## bare W(110), reaction Hf(NMe2)4 → C8H23HfN4* + H* (by C-H scission; Hf(NMe2)4 = tetrakis(dimethylamido)hafnium) at a full inhibitor layer of C6H6 (bound by C6H6 → C6H5* + ½ H2; 2.7 per nm²), less one molecule per cell,, 1.48 nm² cell, gas at 10 Pa
transition-state theory on optB88-vdW//r²SCAN+rVV10 results
remark: not checked against measurements; assumes that the H is carried off; with estimated vibrations
log10 of net reaction events per site per second at 150 °C, disregarding competing reactions: 1.8
log10 of net reaction events per site per second at 250 °C, disregarding competing reactions: 0.1
log10 of net reaction events per site per second at 350 °C, disregarding competing reactions: -1.0

## gaseous Zr(NMe2)(OH), name: (dimethylamido)(hydroxo)zirconium
r²SCAN-D4//ωB97X-D3(BJ) results
remark: a ground state's spin is unsure
electronic energy of the triplet state with respect to the singlet state: -0.05 eV

## gas-phase dissociative ionization e⁻ + SiMe2(NMe2)2 → SiMe2(NMe2) + NMe2⁺ + 2 e⁻
r²SCAN-D4//ωB97X-D3(BJ) results
remark: not checked against measurements; a ground state's spin is unsure; the ion is taken intact, though it has a lower isomer
thermochemical threshold E_th(0 K): 12.33 eV

## amorphous oxide with a metal composition of In:Ga:Zn = 2:2:1, In atom (with a share of the trapped electrons; neighbours O at 2.13, 2.21, 2.25, 2.37 and 2.45 Å; nearest metal Ga at 2.59 Å; 3.74 Å from the defect) at interstitial H (charge -1; as a hydroxyl; nearest metals Zn at 2.3 Å, Zn at 2.4 Å, Ga at 2.7 Å, Zn at 2.7 Å and Ga at 2.7 Å)
HSE06 ΔSCF on r²SCAN geometries results
remark: not checked against measurements; a learned potential made the glass; the structure isn't a minimum in HSE06; metals trap two of the electrons, and in HSE06 such forms are almost never as stable as charge +1; without the cell's charged background, about 0.2 eV higher per unit of positive charge
XPS chemical shift ΔE_b of the In 3d level relative to its mean in the defect-free film: -0.51 eV

## gas-phase abstraction Ru(CH2CHCHCH2)(PhEt) + OH → Ru(cyclo[C(CH2CH2)CHCHCHCHCH])(CH2CHCHCH2) + H2O, PhEt: ethylbenzene
PBE0-D3(BJ)//ωB97X-D3(BJ) results
remark: the same calculation in ωB97M-V missed its lab check on activation energies
ΔH‡(298 K) relative to separated reactants on the doublet surface: -28.2 kJ/mol

## single chlorine solute atom on a substitutional site 4.3 Å below the (111) surface of rhodium
rev-vdW-DF2 results
remark: this method missed its lab check on pure metals
substitution energy of Cl for Rh (Cl referenced to gas-phase HCl minus ½ H₂, Rh to solid Rh): 3.44 eV

## EtSH adsorbed on bare α-Al2O3(0001), coverage 0.73 per nm², intact
r²SCAN+rVV10 results
slab deformation energy: 0.29 eV
distortion energy of the adsorbate, E_dist,ads: 0.04 eV
interaction energy (E_int) of the distorted fragments, adsorbate and surface: -1.75 eV
nonlocal dispersion contribution to the adsorption energy: -0.28 eV

## two-atom system of uncharged Nb and Sn in free space, ΔE = E_pair − ΣE_atom, lowest electronic state identified
scalar-relativistic CCSD(T) results
remark: not checked against measurements
interaction energy at a separation of 1.1 Å: 156.9 eV
interaction energy at a separation of 1.2 Å: 105.4 eV
interaction energy at a separation of 1.3 Å: 71.01 eV
interaction energy at a separation of 1.4 Å: 47.24 eV
interaction energy at a separation of 1.5 Å: 31.13 eV
interaction energy at a separation of 1.6 Å: 20.30 eV

## ferroelectric LiTaO3 in R3c, Ru on Ta's site, with the pure elements as reservoirs
hybrid DFT (HSE06) results
remark: a hybrid suits this metal reservoir poorly; not checked against measurements
defect formation energy E^f for a mid-gap Fermi level: 7.75 eV
lowest-formation-energy charge state at midgap: 0.00 e
E_form at the VBM (q = +3): 4.68 eV
E_form at the VBM (q = +2): 5.48 eV
E_form at the VBM (q = +1): 6.47 eV
E_form at the VBM (q = 0): 7.75 eV

## amorphous oxide with a metal composition of In:Ga:Zn = 1:1:2, Ga atom (bonded to 4 O at 1.85 to 1.89 Å), sample 4, generated by quenching, no defect introduced
DFT (r2SCAN) results
remark: such values missed their lab check; a learned potential made the glass
⁷¹Ga C_Q: 7.5 MHz
quadrupole asymmetry parameter η: 0.50

## clean C54-TiSi₂(001) slab, C atom (bonded to H, 2 C and Co, and to Ti of the surface; C-C 1.43 Å, C-Co 2.16 Å, C-surface Ti 2.33 Å) of intact adsorbed CoCp2, surface coverage 0.64 nm⁻²
r²SCAN+rVV10 results
remark: the thin slab distorts; the surface is metastable, as it has a lower form; partly dissociated, with a bond stretched by over 18%
r(C-H): 1.11 Å
height above the topmost non-hydrogen atom of the adsorbate-free surface: 2.6 Å

## rutile SnO2 in P42/mnm, Rh on Sn's site
DD-RSH-CAM results
shortest Rh–O separation, defect charge +2: 1.92 Å
off-center displacement of Rh (charge state +2): 0.11 Å
shortest Rh–O separation, defect charge +1: 1.94 Å
off-center displacement of Rh (charge state +1): 0.00 Å
shortest Rh–O separation, defect charge 0: 1.98 Å
off-center displacement of Rh (charge state 0): 0.00 Å

## clean TiN(100), reaction butanal → C4H7O* + H* (by C-H scission, on the surface's metal atoms), surface cell area 1.16 nm²
optB88-vdW//r²SCAN+rVV10 results
remark: r2SCAN+rVV10 missed its lab check on barriers
activation barrier relative to the adsorbed state: 1.06 eV
TS energy relative to separated reactants: -0.33 eV

## the reaction CCC* → C2* + C* on Al/Sc-terminated Al3Sc(111)
r²SCAN+rVV10//rev-vdW-DF2 results
remark: the same calculation in rev-vdW-DF2 missed its lab check
activation energy from the adsorbed reactant: 0.95 eV

## InGaZnO₄ (amorphous, low density, 4.75 g/cm³), O atom (bonded to 1 In and 2 Ga; 3.09 Å from the defect) at an O vacancy (charge +2; the missing O was bonded to 1 In and 2 Ga; nearest metals Ga at 1.9 Å, Ga at 2.0 Å, In at 2.4 Å, Ga at 3.3 Å and Ga at 3.5 Å)
DFT (r2SCAN) results
remark: not checked against measurements; a learned potential made the glass; without the cell's charged background, about 0.2 eV higher per unit of positive charge; with the core hole its sign may differ
O 1s binding energy shift in the initial-state approximation, relative to the O mean in the pristine film: 0.19 eV
initial-state oxygen 1s core-electron binding energy minus that of the same atom without the defect: 0.25 eV

## α-quartz SiO₂(0001) with a geminal silanol density of 9.7 nm⁻², etch step (*O)2SiF2 + CH3F(g) → (*O)SiF3 + *OCH3 (CH3F breaking the Si-O back bond), cell area 1.44 nm²
transition-state theory on HSE06-D3(BJ)//r²SCAN+rVV10 with a CCSD(T) cluster correction results
remark: r2SCAN+rVV10 missed its lab check on barriers
log10 reaction rate (s⁻¹ per free site, from gas, 1 Torr, 25 °C): -52.1
log10 reaction rate (s⁻¹ per free site, from gas, 1 Torr, 250 °C): -29.2
log10 reaction rate (s⁻¹ per free site, from gas, 1 Torr, 600 °C): -16.8
common logarithm of the rate coefficient in s⁻¹ for crossing the barrier from the adsorbed state at 25 °C: -48.6
common logarithm of the rate coefficient in s⁻¹ for crossing the barrier from the adsorbed state at 250 °C: -23.3
common logarithm of the rate coefficient in s⁻¹ for crossing the barrier from the adsorbed state at 600 °C: -9.7

## a-Ta₂O₅ slab with 4.7 surface OH per nm², tricarbonyl(trimethylenemethane)ruthenium adsorbed on a full inhibitor layer of acetic acid (bound by AcOH + OH* → C2H3O2* + H2O; 3.9 per nm²), less one molecule per cell,, surface cell area 1.27 nm²
transition-state theory on r²SCAN+rVV10 results
remark: not checked against measurements; one patch of a glass that a learned potential made; the slab has a lower form; with estimated vibrations
activation energy of non-dissociative desorption at 250 °C (Arrhenius): 1.04 eV
log10 of the pre-exponential for desorption of the adsorbed molecule without reaction, in s⁻¹, at 250 °C: 17.6
log10 k_des (k_des in s⁻¹) for desorption of the intact molecule at 150 °C: 5.1
log10 k_des (k_des in s⁻¹) for desorption of the intact molecule at 250 °C: 7.5
log10 k_des (k_des in s⁻¹) for desorption of the intact molecule at 350 °C: 9.1

## gas-phase ion-pair dissociation e⁻ + LaCl₃(C₂H₄) → LaCl₂(C₂H₄)⁺ + Cl⁻ + e⁻
ωB97M-V//ωB97X-D3(BJ) results
remark: not checked against measurements
thermochemical threshold E_th(0 K): 7.34 eV

## F interstitial in 4:1:1 (In:Ga:Zn) amorphous In-Ga-Zn oxide, fluoride site in the -1 state, F–cation distances 1.88 Å (Ga) and 2.32 Å (In), E_F at the CB edge, ref. ½F₂
DFT (r2SCAN) results
remark: a learned potential made the glass; not checked against measurements; one site in one model
E^f (q = -1): -2.64 eV

## the gas-phase dissociation Se(CF3)2⁺ → Se(CF3) + CF3⁺
ωB97M-V//ωB97X-D3(BJ) results
remark: not checked against measurements
dissociation energy at 0 K: 1.51 eV

## Si2ON2 in Cmc21, interstitial Cl, with the pure elements as reservoirs
hybrid DFT (HSE06) results
remark: a lower state may be missing; not checked against measurements
defect formation energy E^f for a mid-gap Fermi level: 1.57 eV
lowest-formation-energy charge state at midgap: -1 e
E_form at the VBM (q = +1): 1.51 eV
E_form at the VBM (q = 0): 3.05 eV
E_form at the VBM (q = -1): 4.87 eV

## gaseous ZnMe(hfac), name: (hexafluoroacetylacetonato)(methyl)zinc
ωB97M-V without VV10//ωB97X-D3(BJ) results
μ_tot: 0.28 D

## isolated slab with 2 metal-atom layers built from bulk antipolar Pbca HfO₂ in the (010) orientation, Miller indices referred to a 10.0 × 5.2 × 5.0 Å cell, clean surface
one-shot HSE06 on r²SCAN+rVV10 orbitals and geometries results
remark: not checked against measurements; the film left that phase as it relaxed, and what it became depends on the search; the k-mesh can miss a band edge
ionization energy averaged over both surfaces: 9.14 eV
χ (mean of both faces): 3.44 eV
calculated electronic band gap (counting any surface states): 5.7 eV

## polar orthorhombic (Pca21) ZrO2 with Y on 6.25% of the cation sites and compensating vacancies on 1.56% of the O sites, (001) film at +2% biaxial strain, one quasi-random Zr30Y2O63 cell
r²SCAN+rVV10 results
mean Born charge of yttrium: 3.97 e
mean Born charge of zirconium: 5.33 e
mean Born charge of oxygen: -2.67 e

## Ta(N(CH₃)₂)3(ads) on Al₃Ta(110) (Al termination)
rev-vdW-DF2 results
remark: this method missed its lab check
formation energy referenced to solid Ta and gas-phase CH₄, NH₃ and H₂: 3.48 eV

## gas-phase proton-transfer reaction RhCl(PF₃)₂ + N₂H₄ → Rh(NH₂NH)(PF₃)₂ + HCl
PW6B95-D3(BJ)//ωB97X-D3(BJ) results
remark: the same calculation in ωB97M-V missed its lab check on transition metals' reaction enthalpies
ΔH of reaction at 298 K: -7.0 kJ/mol

## Al-doped monoclinic HfO₂ (P21/c) with Al on 6.25% of cation sites and charge-compensating vacancies on 1.56% of O sites, epitaxially strained to the (111) plane of the polar phase at -2% biaxial strain, in its own lowest-energy orientation, single Hf₃₀Al₂O₆₃ SQS
r²SCAN+rVV10 results
remark: not checked against measurements; the monoclinic phase is strongly distorted
smallest pseudocubic lattice constant: 5.001 Å
intermediate axis length of the pseudocubic unit cell: 5.134 Å
longest pseudocubic lattice constant: 5.308 Å

## HfO₂ in the tetragonal P42/nmc structure with Sr replacing 3.12% of the cations, charge-balanced by vacancies on 1.56% of the O sites, epitaxially strained to the (111) plane of the polar phase at +1% biaxial strain, in its own lowest-energy orientation, single Hf₃₁SrO₆₃ SQS
DFT (r2SCAN) results
remark: not checked against measurements; the tetragonal cell is distorted, and is tetragonal only on average
smallest pseudocubic lattice constant: 5.104 Å
intermediate axis length of the pseudocubic unit cell: 5.116 Å
longest pseudocubic lattice constant: 5.184 Å

## 4-layer MoS₂ with AbA BcB CbC BcB stacking, site letters run upward through the stack, cations lowercase and anions uppercase
r²SCAN+rVV10 results
remark: not checked against measurements
ΔV (electrostatic potential averaged over atomic sites, layer 2 − layer 1, counted from the bottom): -47.5 mV
number of electrons transferred per unit area from layer 1 to layer 2 above it: 1.70 ×10¹² cm⁻²
ΔV (electrostatic potential averaged over atomic sites, layer 3 − layer 2, counted from the bottom): -1.2 mV
number of electrons transferred per unit area from layer 2 to layer 3 above it: -0.02 ×10¹² cm⁻²
ΔV (electrostatic potential averaged over atomic sites, layer 4 − layer 3, counted from the bottom): -7.3 mV
number of electrons transferred per unit area from layer 3 to layer 4 above it: 0.07 ×10¹² cm⁻²

## surface reaction SiH(CH₃)₃_ads → Si(CH₃)₃_ads + H_ads on single-crystal Ir(111)
rev-vdW-DF2 results
remark: this method missed its lab check; the path may rise further; it probably has a faster way to split; only an estimate, as no saddle converged
activation energy from the adsorbed reactant: 0.16 eV
apparent activation barrier, referenced to the gas-phase reactant: -0.28 eV

## (110)-twinned MnP-type NiSi with Ni replaced by Co at the twin boundary, with 2.94 solute atoms per square nanometre
PBEsol + Landauer transport results
remark: the same calculation in r2SCAN missed its lab check on pure metals' clean boundaries; the solute hardly binds there; the solute's site lies off the boundary plane; may not be converged
additional specific resistance due to the solute: -0.010 fΩ m²
ASR (area-specific resistance): 1.14 fΩ m²
average reflection probability R: 41.3 %
area-normalised Landauer conductance, G/A: 0.3620 ×10¹⁵ S/m²

## gas-phase reaction SiHMe(OEt)2 + H2O → SiMe(OH)(OEt)2 + H2
transition-state theory on r²SCAN-D4//PBE0-D3(BJ) results
remark: not checked against measurements; the barrier from the reactants' complex may be much higher
log10 of the pseudo-first-order rate coefficient (s⁻¹) at 200 °C under 100 Pa of the co-reactant: -10.9
log10 of the pseudo-first-order rate coefficient (s⁻¹) at 300 °C under 100 Pa of the co-reactant: -8.7
log10 of the pseudo-first-order rate coefficient (s⁻¹) at 400 °C under 100 Pa of the co-reactant: -7.1